Calculated properties

CdPtSr in #62 was studied in DFT-r2SCAN, where its N(EF) equals 0.34 per eV per atom. AlPtY in #11 was studied in DFT-r2SCAN, where its N(EF) equals 0.54 per eV per atom. Within DFT-r2SCAN, GaIn2Ir2 in #72 is found to have a N(EF) of 0.37 per eV per atom. Within DFT-r2SCAN, Au6Pd2Y in #12 is found to have a N(EF) of 0.27 per eV per atom. Pd2PtSn3Y3 in #189 was studied in DFT-r2SCAN, where its N(EF) equals 0.33 per eV per atom. InLa6Mg5 in #65 was studied in DFT-r2SCAN, where its N(EF) equals 1.15 per eV per atom. Within DFT-r2SCAN, LaPd6Y in #123 is found to have a N(EF) of 0.25 per eV per atom. Ba2Sc3Sn4 in P21/c was studied in DFT-r2SCAN, where its N(EF) equals 0.22 per eV per atom. Within DFT-r2SCAN, As2BaCu2 in #139 is found to have a N(EF) of 0.48 per eV per atom. Co12Fe5La2 in #166 was studied in DFT-r2SCAN, where its N(EF) equals 0.81 per eV per atom. Ca4AuIn3 in P4/mmm was studied in DFT-r2SCAN, where its N(EF) equals 0.49 per eV per atom. HfInIr2 in #139 was studied in DFT-r2SCAN, where its N(EF) equals 0.21 per eV per atom. B3Nb in #15 was studied in DFT-r2SCAN, where its N(EF) equals 0.21 per eV per atom. YTi4Rh5 in P4/mmm was studied in DFT-r2SCAN, where its N(EF) equals 0.79 per eV per atom. CrO6RhSn in #102 was studied in r²SCAN+U, where its N(EF) equals 0.056 per eV per atom. YZn11Si in C2/m was studied in DFT-r2SCAN, where its N(EF) equals 0.23 per eV per atom.